## Hf2ZnN (hafnium zinc nitride) (R-3m), (11-20) surface plane, 9.6-Å-thick slab
r²SCAN results
electronic DOS in a window of about ±0.2 eV centered on the Fermi energy: 0.453 states/eV per atom

## Ti2Te3 (titanium telluride) (C2/m)
r²SCAN+SOC results
electronic DOS in a window of about ±0.2 eV centered on the Fermi energy: 0.722 states/eV per atom

## In3Ga2Te5 (I4/mmm)
r²SCAN results
electronic DOS in a window of about ±0.2 eV centered on the Fermi energy: 0.409 states/eV per atom

## MgLa2P2 (magnesium lanthanum phosphide) (P4/mbm), (101) surface plane, 10.6-Å-thick slab
PBEsol results
electronic DOS in a window of about ±0.2 eV centered on the Fermi energy: 0.438 states/eV per atom

## Sr-Mg-Ag compound Sr4Mg3Ag (P4/mmm), (110) surface plane, 5.7-Å-thick slab
LDA results
remark: doubtful
electronic DOS in a window of about ±0.2 eV centered on the Fermi energy: 0.760 states/eV per atom

## Sc3RuGa2Al3 (P-62m), (10-10) surface, 17.2 Å film
PBEsol results
electronic DOS in a window of about ±0.2 eV centered on the Fermi energy: 0.675 states/eV per atom

## Sc6O5 (scandium oxide) (C2/m), (010) surface plane, 4.7-Å-thick slab
HSE06 results
electronic DOS in a window of about ±0.2 eV centered on the Fermi energy: 0.420 states/eV per atom

## Sc2HfIr2 (P-3m1), (11-20) surface, 4.5 Å film
PBEsol results
electronic DOS in a window of about ±0.2 eV centered on the Fermi energy: 1.003 states/eV per atom

## Sr-Rh-Zn compound Sr2RhZn (R3m), (11-20) surface plane, 6.5-Å-thick slab
PBEsol results
remark: doubtful
electronic DOS in a window of about ±0.2 eV centered on the Fermi energy: 0.600 states/eV per atom

## CoNiInSb (cobalt nickel indium antimonide) (P2_1), (100) surface plane, 14.6-Å-thick slab
HSE06 results
electronic DOS in a window of about ±0.2 eV centered on the Fermi energy: 0.352 states/eV per atom

## Ru-Cu-Al compound RuCu2Al3 (P4/mmm), (110) surface plane, 12.8-Å-thick slab
r²SCAN results
electronic DOS in a window of about ±0.2 eV centered on the Fermi energy: 0.292 states/eV per atom

## Sc4Au3Ge (R-3m), (10-10) surface, 6.8 Å film
r²SCAN results
electronic DOS in a window of about ±0.2 eV centered on the Fermi energy: 0.674 states/eV per atom

## Pd-Ni-Au compound Pd2NiAu (P4/mmm)
HSE06 results
electronic DOS in a window of about ±0.2 eV centered on the Fermi energy: 0.381 states/eV per atom
spin polarisation in the vicinity of the Fermi level: -44.16 %
highest spin moment of any atom: 1.401 Bohr magnetons

## Be4B (beryllium boride) (P4/nmm), (100) surface plane, 6.7-Å-thick slab
r²SCAN+D3(BJ) results
electronic DOS in a window of about ±0.2 eV centered on the Fermi energy: 0.166 states/eV per atom

## La4Zn2O (lanthanum zinc oxide) (I4/mmm), (001) surface plane, 7.3-Å-thick slab
PBEsol results
electronic DOS in a window of about ±0.2 eV centered on the Fermi energy: 0.895 states/eV per atom

## YOs2Si2 (I4/mmm), (100) surface, 4.1 Å film
vdW-DF3-opt1 results
electronic DOS in a window of about ±0.2 eV centered on the Fermi energy: 0.992 states/eV per atom

## NbVS5 (P21/m), sheet, 1 layer
LDA results
electronic DOS in a window of about ±0.2 eV centered on the Fermi energy: 0.386 states/eV per atom

## LaRhPdSbAs(100) surface (P4/nmm), 17.9-Å-thick slab
r²SCAN results
electronic DOS in a window of about ±0.2 eV centered on the Fermi energy: 0.508 states/eV per atom

## Nb-V-Mo compound Nb4V2Mo3 (P-3m1), (0001) surface plane, 16.3-Å-thick slab
MS-B86bl results
electronic DOS in a window of about ±0.2 eV centered on the Fermi energy: 0.906 states/eV per atom

## Sc8InS4 (scandium indium sulfide) (I4/m), (101) surface plane, 6.9-Å-thick slab
BLYP results
electronic DOS in a window of about ±0.2 eV centered on the Fermi energy: 0.908 states/eV per atom

## Ag3Al4 (R-3m), (11-20) surface, 5.9 Å film
r²SCAN results
remark: doubtful: the cells may differ in a second way, such as a distortion that only some of them made, so their differences needn't come from the stated change
electronic DOS in a window of about ±0.2 eV centered on the Fermi energy: 0.230 states/eV per atom

## Rh5Ge2Si(100) surface (Pbam), 5.4-Å-thick slab
rev-vdW-DF2 results
electronic DOS in a window of about ±0.2 eV centered on the Fermi energy: 0.928 states/eV per atom

## Ti3Ga (Pmmn), (100) surface, 9.2 Å film
HISS results
electronic DOS in a window of about ±0.2 eV centered on the Fermi energy: 0.533 states/eV per atom

## MnHgSe2 (manganese mercury selenide) (R-3m), (11-20) surface plane, 5.0-Å-thick slab
PBEsol results
electronic DOS in a window of about ±0.2 eV centered on the Fermi energy: 0.253 states/eV per atom
spin polarisation in the vicinity of the Fermi level: 57.12 %
highest spin moment of any atom: 2.919 Bohr magnetons

## Mn-Fe-Co compound MnFe3Co (Imm2), (010) surface plane, 5.2-Å-thick slab
HSEsol results
electronic DOS in a window of about ±0.2 eV centered on the Fermi energy: 0.309 states/eV per atom
spin polarisation in the vicinity of the Fermi level: -11.99 %

## Pd2AuTe6 (P-31m), (11-20) surface, 14.2 Å film
PBEsol results
electronic DOS in a window of about ±0.2 eV centered on the Fermi energy: 0.360 states/eV per atom

## La2NiS (lanthanum nickel sulfide) (Cmcm), (001) surface plane, 6.2-Å-thick slab
HSE06 results
remark: doubtful
electronic DOS in a window of about ±0.2 eV centered on the Fermi energy: 0.346 states/eV per atom

## Ca-Pt-Zn compound CaPtZn3, slab cut parallel to the (110) plane, ~10 Å slab cut parallel to {112} of the tetragonal parent structure, with La occupying the outermost Ca sites
EV93 results
electronic DOS in a window of about ±0.2 eV centered on the Fermi energy: 0.492 states/eV per atom

## Ni5SnAs2 (Immm), (001) surface, 11.1 Å film
WC results
electronic DOS in a window of about ±0.2 eV centered on the Fermi energy: 0.681 states/eV per atom

## Ru2BiO6 (P-31m), (11-20) surface, 10.4 Å film
r²SCAN results
electronic DOS in a window of about ±0.2 eV centered on the Fermi energy: 0.740 states/eV per atom

## Ni-Au compound NiAu3 (P4/mmm), (110) surface plane, 10.2-Å-thick slab
PBEsol results
electronic DOS in a window of about ±0.2 eV centered on the Fermi energy: 0.880 states/eV per atom

## Pd5Sn (R32), (10-10) surface, 4.2 Å film
HSE12s results
electronic DOS in a window of about ±0.2 eV centered on the Fermi energy: 0.346 states/eV per atom